Calculated properties

magnesium aluminium oxide spinel, Ca on the Al site (Ca_{Al}) | hybrid DFT (HSE06) | distance from the Ca atom to its nearest neighbour, O (charge +1): 2.15 Å | displacement of the Ca atom from the lattice site (charge +1): 0.03 Å | distance from the Ca atom to its nearest neighbour, O (charge 0): 2.15 Å | displacement of the Ca atom from the lattice site (charge 0): 0.02 Å | distance from the Ca atom to its nearest neighbour, O (charge -1): 2.19 Å | displacement of the Ca atom from the lattice site (charge -1): 0.00 Å
ferroelectric lithium metaniobate (R3c, rhombohedral), Ca on the Li site (Ca_{Li}) | hybrid DFT (HSE06) (remark: this charge state isn't settled) | distance from the Ca atom to its nearest neighbour, O (charge +1): 2.19 Å | displacement of the Ca atom from the lattice site (charge +1): 0.28 Å | distance from the Ca atom to its nearest neighbour, O (charge 0): 2.19 Å | displacement of the Ca atom from the lattice site (charge 0): 0.31 Å